Computed values

Calculations on Li2AgAsS4 (I-42m) with DFT (PBEsol) yield a static permittivity of 8.6. Calculations on ordered Mg$_{0.5}$Cd$_{0.5}$Se (P-4m2) with DFT (PBEsol) yield a static permittivity of 8.9. With DFT (PBEsol), we obtain for ThAg$_{2}$K$_{2}$S$_{4}$ (C2/m) a static permittivity of 12.1. With r2SCAN meta-GGA, we obtain for In$_{3}$ScCd$_{2}$O$_{8}$ (R-3m) a static permittivity of 11.4. Calculations on MgO (P3m1) (+3.6% shear strain between [1-100] and [11-20]) with r2SCAN meta-GGA yield a static permittivity of 5.7. Experiment gives unstrained MgO (phase not stated) a static permittivity of 9.65 (298 K, 10^2 to 10^8 Hz). With DFT (PBEsol), we obtain for AlPS3Se (P1) (+0.8% biaxial strain in the (001) plane) a static permittivity of 8.4. Calculations on SnBaLi$_{2}$O$_{4}$ (I-42m) with DFT (PBEsol) yield a static permittivity of 10.9. Calculations on Cs2PdH4 (P42/mnm) (+3.6% uniaxial strain along [001], other dimensions held) with r2SCAN meta-GGA yield a static permittivity of 6.0. With r2SCAN meta-GGA, we obtain for NbLi$_{3}$S$_{3}$Te (R3m) (-1% biaxial strain in the (0001) plane) a static permittivity of 4.3. Calculations on AlIrTaLi (F-43m) with DFT (PBEsol) yield a static permittivity of 33.2. With r2SCAN meta-GGA, we obtain for SrHe$_{2}$TiF$_{6}$ (Fm-3m) a static permittivity of 5.7. With r2SCAN meta-GGA, we obtain for Mg4SiGeO8 (F-43m) a static permittivity of 7.9. With r2SCAN meta-GGA, we obtain for V$_{2}$SrO$_{6}$ (C2/m) (+2.4% biaxial strain in the (010) plane, other dimensions held) a static permittivity of 17.9. With DFT-LDA, we obtain for Ca2H2BrI (P4mm) (on the lattice of Sr2H2BrI) a static permittivity of 14.8. Calculations on TiZn$_{6}$O$_{8}$ (Fm-3m) (+1.5% uniaxial strain along [111]) with r2SCAN meta-GGA yield a static permittivity of 26.8. With DFT (PBEsol), we obtain for Nb$_{2}$Sr$_{2}$O$_{7}$ (C2/m) a static permittivity of 11.9. When Nb2Sr2O7 (Cmc21) is measured, the static permittivity is 48 (at 10 kHz).